First-principles data

| crystal | symmetry | theory | result |
|---|---|---|---|
| S$_3$TaTeTi | P3m1 | PBE+D3(BJ) | density 6.219 g/cm³; mean distance to the nearest neighbour 2.504 Å; lattice constant a 3.389 Å; lattice constant c 12.15 Å; mean distance from the Ti site to its 6 nearest neighbours 2.452 Å |
| Ca2BiNbO6 | Amm2 | DFT-r2SCAN | density 3.778 g/cm³; mean distance to the nearest neighbour 2.001 Å; lattice constant a 7.421 Å; lattice constant b 5.958 Å; lattice constant c 9.504 Å; mean distance from the Ca site to its 5 nearest neighbours 2.354 Å |
| NbPSi | P4/nmm | DFT-PBEsol | density 5.672 g/cm³; mean distance to the nearest neighbour 2.534 Å; lattice constant a 3.397 Å; lattice constant c 7.712 Å; mean distance from the P site to its 9 nearest neighbours 2.743 Å |
| BInP$_2$ | P3m1 | DFT-PBEsol | density 4.391 g/cm³; mean distance to the nearest neighbour 2.124 Å; lattice constant a 3.601 Å; lattice constant c 6.315 Å; mean distance from the In site to its 4 nearest neighbours 2.453 Å |
| MnNi$_5$Pd$_6$ | P4/mmm | DFT-PBE | density 10.09 g/cm³; mean distance to the nearest neighbour 2.636 Å; lattice constant a 2.748 Å; lattice constant c 21.51 Å; mean distance from the Pd site to its 12 nearest neighbours 2.679 Å |
| Bi$_2$LaO$_6$Ti | R3 | DFT-PBE | density 7.639 g/cm³; mean distance to the nearest neighbour 2.133 Å; lattice constant a 6.167 Å; lattice constant c 13.87 Å; mean distance from the Ti site to its 6 nearest neighbours 2.057 Å |
| Al$_5$InP$_6$ | P3m1 | DFT-PBEsol | density 2.839 g/cm³; mean distance to the nearest neighbour 2.383 Å; lattice constant a 3.906 Å; lattice constant c 19.28 Å; mean distance from the P site to its first shell of neighbours 2.393 Å |
| CoPd$_3$Si$_8$ | R-3m | DFT-PBE | density 5.437 g/cm³; mean distance to the nearest neighbour 2.413 Å; lattice constant a 3.984 Å; lattice constant c 40.19 Å; mean distance from the Pd site to its 8 nearest neighbours 2.498 Å |
| Mo$_3$S$_2$TaTe$_6$ | P-6m2 | rev-vdW-DF2 | density 7.600 g/cm³; mean distance to the nearest neighbour 2.653 Å; lattice constant a 3.461 Å; lattice constant c 27.35 Å; mean distance from the Ta site to its 6 nearest neighbours 2.785 Å |
| Hf$_3$N$_8$Si$_3$ | R3 | DFT-PBEsol | density 7.569 g/cm³; mean distance to the nearest neighbour 1.803 Å; lattice constant a 9.133 Å; lattice constant c 6.667 Å; mean distance from the Hf site to its 4 nearest neighbours 2.081 Å |
| AgAuGa$_6$ | R-3m | DFT-PBE | density 7.696 g/cm³; mean distance to the nearest neighbour 2.708 Å; lattice constant a 4.593 Å; lattice constant c 25.62 Å; mean distance from the Ga site to its 6 nearest neighbours 2.848 Å |
| Cd$_3$O$_4$Zn | Pm-3m | DFT-PBE | density 7.479 g/cm³; mean distance to the nearest neighbour 2.348 Å; lattice constant a 4.697 Å; mean distance from the Zn site to its 6 nearest neighbours 2.348 Å |